First-principles data

Calculations on an In-for-Sn substitution in cassiterite (tin(IV) oxide) (charge 0, spin 1/2, about Cs symmetry, nucleus: Sn with 6 O at 2.04 to 2.07 Å, 4.74 Å from the atom with the most spin) with PBEsol on HSE06 geometries (remark: the isotropic part lacks core polarization) yield a Fermi contact term of the ¹¹⁹Sn hyperfine interaction of 27.4 MHz and an anisotropic part (A∥ − a)/2 of the ¹¹⁹Sn hyperfine interaction of 0.35 MHz.